Simulation summary

A (100)-oriented surface of tetragonal Al₄Ba in No. 139 (13.6 Å thick film) was studied in r²SCAN, where its work function equals 3.4 eV.

Within PET-OMat-S (machine-learned potential), a neutral C vacancy (4-fold site) in WSiC2 in P63mc (32-atom cell, from the pure elements) is found to have a formation energy of 0.3 eV.

Within GGA-PBEsol, a (100)-oriented surface of tetragonal Co₂CaP₂ in No. 139 (3.8 Å thick film) is found to have a mean distance to the nearest neighbour of 2.260 Å, a distance between the film's outermost nuclei of 2.106 Å and a shortest distance between two atoms of 2.135 Å.

A (112̄0)-oriented surface of trigonal Ge₅C in No. 156 (3.8 Å thick film) was studied in r²SCAN, where its mean distance to the nearest neighbour equals 2.149 Å, its distance between the film's outermost nuclei equals 2.924 Å and its shortest distance between two atoms equals 1.879 Å.

Within optB88-vdW, the (110) surface of GaTaO4 in I41/amd (6.8 Å film) is found to have an ionization potential of 7.7 eV.

Within r²SCAN, monoclinic Mg₃Cs₃BrCl₈ in No. 8 is found to have a hole mass (harmonic mean over directions) of 1.653 m_e and an energy of mixing from CsMgCl3 and CsMgBr3 in the R-3m structure of 2.265 meV/atom.

Within rev-vdW-DF2, a sheet of Ge2PbC3 in P3m1 (2 layers) (remark: doubtful) is found to have a work function of 4.2 eV.

Within TPSS, triclinic ordered Si₂.₅Sn₀.₂₅Ge₀.₂₅C₂ in No. 1 (remark: doubtful: it includes the strain energy of another functional's geometry) is found to have an energy of mixing from Si5C4Ge and Si5C4Sn in the Cm structure of 2.215 meV/atom.